Calculated properties

With HSE06, we obtain for CaTlSbBr2Cl4 (C2, #5) (uniaxial [001] strain of +3%, laterally clamped) a theoretical smallest direct gap of 3.932 eV.
Calculations on Cu3TiS2Te2 (Cmm2, #35) with PBEsol (remark: without LO-TO splitting) yield a highest zone-center phonon of 420 cm⁻¹.
With PBEsol, we obtain for SrAgZnGe2 (I-4m2, #119) a volume of 20.3 Å³ per atom.
With r²SCAN, we obtain for In3GaP2As2 (Amm2, #38) (applied [100]–[010] shear of +2.25%) an energy relative to the unstrained cell of 0.943 meV/atom and a shear stress of 0.523 GPa.
Calculations on GeSnO3 (R-3, #148) (fixed CdSnO3 cell) with HSE06 yield a theoretical band gap of 1.96 eV.
With HSE06, we obtain for CoNi2Ag (R-3m, #166) (remark: doubtful: the cell isn't fully relaxed) a formation energy of 0.10 eV per atom.
With BEEF-vdW, we obtain for Ga3AlPBiAs2 (Pm, #6) a volume of 25.4 Å³ per atom.
Calculations on Hf3TaN4 (P4/mmm, #123) (fixed Hf3ZrN4 cell) with r²SCAN yield a density of states within about 0.2 eV of the Fermi level of 0.300 states/eV per atom.